Calculated properties

AlGa3O6 [Pm] by PBEsol => highest zone-centre vibration of the computed cell 771.2 cm⁻¹, energy of mixing from Al2O3 and Ga2O3 in the R3m structure 34.97 meV/atom
GeSn5N8 [Pm] by PBEsol => highest zone-centre vibration of the computed cell 808.1 cm⁻¹